Computed values

Q: What does transition-state theory on rev-vdW-DF2//r²SCAN+rVV10 give for the reaction O-H* + AlMe3 → O-AlMe2* + CH4 (AlMe3 = trimethylaluminium) at a full inhibitor layer of bis(dimethylamino)dimethylsilane (bound by SiMe2(NMe2)2 + H* → SiC4H12N* + C2H7N; 2.1 per nm²) on OH-terminated amorphous SiO2 (4.1 OH nm⁻²) (at a gas pressure of 10 Pa, in a 1.45 nm² simulation cell) (remark: not checked against measurements; one patch of a glass that a learned potential made; the slab has a lower form; with estimated vibrations)?
A: The log10 of the net rate per site in s⁻¹, ignoring competing reactions (150 °C) is -4.0, the log10 of the net rate per site in s⁻¹, ignoring competing reactions (250 °C) is -3.5 and the log10 of the net rate per site in s⁻¹, ignoring competing reactions (350 °C) is -3.2.